formula	symmetry	functional	average volume per atom [Å^3/atom]
BeZn2TeSe2	Cm, no. 8	PBE0+SOC	22.9